First-principles data

With DFT (r2SCAN), we obtain for Ti₄CN₃ (Pmmm, orthorhombic) a density of states within about 0.2 eV of the Fermi level of 0.389 states/eV per atom, a shear modulus (Hill average) of 206.5 GPa, a Young's modulus (Hill average) of 499.7 GPa, a Poisson's ratio (Hill average) of 0.210, a longitudinal speed of sound in a polycrystal of 10.33 km/s and a transverse speed of sound in a polycrystal of 6.261 km/s.
Calculations on YZnPtGe₂ (F222, orthorhombic) with r2SCAN+rVV10 yield a density of states within about 0.4 eV of the Fermi level of 0.194 states/eV per atom.
Calculations on NbTe₂Br₂ (P1̄, triclinic) with rVV10 yield a volume of 30 Å³/atom.
With PBEsol+D3(BJ), we obtain for MgCdGe4 (P2/m) (remark: doubtful: it includes the strain energy of another functional's geometry) an energy of mixing from MgGe2 and CdGe2 in the R-3m structure of 9.354 meV/atom.
With r2SCAN-L, we obtain for Mg2Cu3As (R-3m) a formation energy of -0.1 eV/atom.
With DFT (LDA), we obtain for MoRu₃Al₂ (P4/mmm, tetragonal) a volume of 13 Å³/atom.
In experiments on SnTe (NaCl type, Fm-3m) at ambient pressure, the band gap is 0.18 eV (300 K). With rVV10, we obtain for SnTe (tin telluride) (Pnma, orthorhombic) (at a pressure of 4 GPa) a calculated band gap of 0.0 eV.
Calculations on CdIn₄As₄S (R3m, rhombohedral) (lattice fixed to that of CdIn₄Sb₄S) with hybrid DFT (HSE06) yield a calculated band gap of 0.0 eV.